| compound | case | functional | remark | result |
|---|---|---|---|---|
| gaseous Hf(NEtMe)2 | name: bis(ethylmethylamido)hafnium | ωB97X-D3(BJ) | - | Hf-N distance (center to ligand) 2.038 Å; N-Hf-N angle 127 degrees |
| gaseous Hf(NMe2)2(OEt) | name: bis(dimethylamido)(ethoxo)hafnium | ωB97X-D3(BJ) | - | Hf-N distance (center to ligand) 2.045 Å; Hf-O distance 1.934 Å; N-Hf-N angle 122 degrees; smallest N-Hf-O angle 117 degrees; largest N-Hf-O angle 121 degrees |
| gas-phase reaction Hf(MeCp)2(CH3)2 + Si(NH2)4 → Hf(MeCp)2(CH3)(NH2) + Si(CH3)(NH2)3 | second reactant: a molecular model of an amino group; surface modeled: silicon nitride | ωB97X-D3(BJ) | - | Hf-N distance (new bond in the first product) 2.06 Å; Hf-N Mayer bond order (new bond in the first product) 1.17; Hirshfeld charge on the Hf in the first product 0.53 e; Si-C distance (new bond in the second product) 1.87 Å; Si-C Mayer bond order (new bond in the second product) 1.12; Hirshfeld charge on the Si in the second product 0.45 e |
| gaseous Hf(NMe2)3(SH) | - | PBE0-D3(BJ) | - | Hf-N distance (centre to ligand) 2.016 Å; Hf-S distance (centre to ligand) 2.485 Å; intrinsic atomic orbital charge on the central Hf 1.27 e; Bader charge on the central Hf 2.38 e |
| gaseous Hf(NMe2)3⁺ | singlet, cation of: tris(dimethylamido)hafnium | ωB97X-D3(BJ) | - | Hf-N distance (center to ligand) 1.980 Å; N-Hf-N angle 112 degrees |
| gas-phase reaction HfCl4 + Si(NH2)(OSiH3)3 → Hf(NHSi(OSiH3)3)Cl3 + HCl | second reactant: a molecular model of an amino group on oxide; surface modeled: silicon oxynitride | ωB97X-D3(BJ) | the new group bends back onto the metal, which a surface may not allow | Hf-N distance (new bond in the first product) 2.05 Å; Hf-N Mayer bond order (new bond in the first product) 1.00; Hirshfeld charge on the Hf in the first product 0.65 e |
| intermediate of the gas-phase ligand exchange Hf(N(CH3)2)4 + AlH3 → HfH(N(CH3)2)3 + AlH2(N(CH3)2) | singlet, with both the old and the new bonds | ωB97X-D3(BJ) | - | Hf-N distance (bond that the reaction breaks) 2.25 Å; Hf-N Mayer bond order (bond that the reaction breaks) 0.54; Al-H distance (bond that the reaction breaks) 1.67 Å; Al-H Mayer bond order (bond that the reaction breaks) 0.62; Hf-H distance (bond that the reaction forms) 2.17 Å; Hf-H Mayer bond order (bond that the reaction forms) 0.34 |
| product complex of the gas-phase reaction Hf(N(CH3)2)3Cp + cyclo[NHSiH2NHSiH2] → Hf(cyclo[NSiH2NHSiH2])(N(CH3)2)2Cp + HN(CH3)2 | singlet; second reactant: a molecular model of a silazane ring of two Si; surface modeled: silicon nitride | ωB97X-D3(BJ) | - | Hf-N distance (bond that the reaction breaks) 2.45 Å; Hf-N Mayer bond order (bond that the reaction breaks) 0.35; H-N distance (bond that the reaction breaks) 2.52 Å; H-N Mayer bond order (bond that the reaction breaks) 0.00; Hf-N distance (bond that the reaction forms) 2.03 Å; Hf-N Mayer bond order (bond that the reaction forms) 1.17 |
| gas-phase reaction Hf(N(CH3)2)3Cp + SiH3NHSiH3 → Hf(N(SiH3)2)(N(CH3)2)2Cp + HN(CH3)2 | second reactant: a molecular model of an imide bridge; surface modeled: silicon nitride | ωB97X-D3(BJ) | - | Hf-N distance (new bond in the first product) 2.09 Å; Hf-N Mayer bond order (new bond in the first product) 0.88; Hirshfeld charge on the Hf in the first product 0.64 e; H-N distance (new bond in the second product) 1.01 Å; H-N Mayer bond order (new bond in the second product) 0.98 |
| gaseous Hf(NMe2)3(OCH2CF3) | - | PBE0-D3(BJ) | - | Hf-N distance (centre to ligand) 2.020 Å; Hf-O distance (centre to ligand) 1.960 Å; intrinsic atomic orbital charge on the central Hf 1.41 e; Bader charge on the central Hf 2.50 e |
| gaseous Hf(NMe2)2⁻ | doublet, anion of: bis(dimethylamido)hafnium | ωB97X-D3(BJ) | more diffuse functions might bind the anion more; the ion is at best metastable | Hf-N distance (center to ligand) 2.091 Å; N-Hf-N angle 130 degrees |
| the reactant complex of the gas-phase reaction Hf(N(CH3)2)3Cp + SiH3NHSiH3 → Hf(N(SiH3)2)(N(CH3)2)2Cp + HN(CH3)2 | singlet; second reactant: a molecular model of an imide bridge; surface modeled: silicon nitride | ωB97X-D3(BJ) | - | Hf-N distance (bond that the reaction breaks) 2.08 Å; Hf-N Mayer bond order (bond that the reaction breaks) 0.88; H-N distance (bond that the reaction breaks) 1.02 Å; H-N Mayer bond order (bond that the reaction breaks) 0.82; Hf-N distance (bond that the reaction forms) 3.89 Å; Hf-N Mayer bond order (bond that the reaction forms) 0.04 |
| gaseous Hf(NCO)⁻ | triplet, anion of: (isocyanato)hafnium | ωB97X-D3(BJ) | - | Hf-N distance 2.142 Å |
| first intermediate in the aqueous cleavage of the Hf-N bond of Hf(OH)3-NHHf(OH)3 (a cluster model of the oxidised surface of a nitride of Hf) by H2O2 (keeping its O-O bond) | 3 further explicit waters, etchant at 1 mol/L, a path on which the metal first binds the new group; at this point: with the bond whole and a new group other than water on the metal | B3LYP-D4/C-PCM | - | Hf-N distance (bond to the leaving group) 2.347 Å |